{"formula": "HgLi₂GeS₂Se₂", "sg": "Fmm2", "case": "(001) biaxial strain, ε = +1%", "xc": "DFT-PBEsol", "ΔE vs. the undeformed cell [meV/atom]": 0.775, "mean in-plane stress σ∥ (positive = tensile) [GPa]": 0.546}
{"formula": "Lu6TeO12", "sg": "R-3", "xc": "DFT-PBEsol", "mean atomic volume [A^3/atom]": 12.8}